Calculations on C28H14F10N4 (P-1) with r2SCAN+rVV10 yield a d_NN(C–H) of 1.08 angstrom, a d_NN(C–N) of 1.29 angstrom, a d_NN(C–F) of 1.33 angstrom and a nearest-neighbour C–C distance of 1.38 angstrom.
With r2SCAN + spin-orbit coupling, we obtain for ReB2-type MnB₂ (P6₃/mmc) an orbital moment per Mn atom (M ∥ c) of 0.006 μ_B and a Mn orbital moment for magnetization along [120] of 0.002 μ_B.